First-principles data

Q: What does DFT-r2SCAN give for Er3Ru2Ge3 (Cmcm, No. 63)?
A: The density is 9.83 g/cm³ and the states at Fermi level is 0.36 per eV per atom.

Task: estimate the r²SCAN+rVV10 result for BaHf9N12 (C2/m, No. 12).
Answer: density 9.97 g/cm³, energy above competing phases 33 meV/atom, cohesive energy 7.32 eV/atom and states at Fermi level 0.16 per eV per atom

Task: estimate the DFT-r2SCAN result for LiIrO3 (C2/m, No. 12).
Answer: density 7.35 g/cm³, energy above competing phases 47 meV/atom and cohesive energy 4.68 eV/atom

Task: estimate the DFT-r2SCAN result for HfNbAl2 (I4/mmm, No. 139).
Answer: density 7.68 g/cm³, energy above competing phases 71 meV/atom, cohesive energy 5.39 eV/atom and states at Fermi level 0.44 per eV per atom

Task: estimate the DFT (LDA) result for CuAuAl (I4mm).
Answer: density 11.52 g/cm³, energy above competing phases 11 meV/atom and states at Fermi level 0.26 per eV per atom

Q: What does DFT-r2SCAN give for Ni3IrN (Pm-3m, No. 221)?
A: The density is 12.08 g/cm³, the energy above competing phases is 192 meV/atom, the cohesive energy is 4.99 eV/atom and the states at Fermi level is 0.94 per eV per atom.

Q: What does DFT-r2SCAN give for Ag3O (P-31m, No. 162)?
A: The density is 9.25 g/cm³, the energy above competing phases is -17 meV/atom, the cohesive energy is 2.99 eV/atom and the states at Fermi level is 0.14 per eV per atom.

Task: estimate the DFT-r2SCAN result for Ag15MoI2F12 (C2/m, No. 12).
Answer: density 7.22 g/cm³, energy above competing phases 301 meV/atom and cohesive energy 2.92 eV/atom

Q: What does DFT-r2SCAN give for CuVO3 (Pnma, No. 62)?
A: The density is 4.27 g/cm³, the energy above competing phases is 59 meV/atom and the cohesive energy is 5.28 eV/atom.

Task: estimate the DFT-r2SCAN result for Ca2RuN2 (I4/mmm, No. 139).
Answer: density 4.36 g/cm³, energy above competing phases 109 meV/atom, cohesive energy 4.72 eV/atom and states at Fermi level 0.42 per eV per atom

Task: estimate the DFT-r2SCAN result for PdOsSbTe3 (P2_1, No. 4).
Answer: density 9.15 g/cm³, energy above competing phases 49 meV/atom, cohesive energy 3.81 eV/atom and states at Fermi level 0.31 per eV per atom

Task: estimate the DFT-r2SCAN result for Nb11VB12 (Pm, No. 6).
Answer: density 7.39 g/cm³, energy above competing phases 24 meV/atom, cohesive energy 7.05 eV/atom and states at Fermi level 0.20 per eV per atom